Simulation summary

* In₂Ni₃Se₂ shandite, Fe substitutional on Ni (FeNi), 1 in 12: DFT (r2SCAN) substitution energy E_sub 0.49 eV
* Hg₃CdSTe₃ [Amm2], In substitutional on Cd (InCd), 1 in 4: r²SCAN+rVV10 substitution energy E_sub 0.56 eV